Q: What does HSEsol give for a sheet of AlGa5Te3Se3 (remark: doubtful: it includes the strain energy of another functional's geometry)?
A: The ΔE$_{mix}$ vs. isostructural 2D Al$_2$TeSe and 2D Ga$_2$TeSe is 7.554 meV per atom.

Q: What does vdW-DF2 give for a nanosheet of AlGaTeSe (remark: doubtful: it includes the strain energy of another functional's geometry)?
A: The ΔE$_{mix}$ vs. isostructural 2D Al$_2$TeSe and 2D Ga$_2$TeSe is -21.52 meV per atom.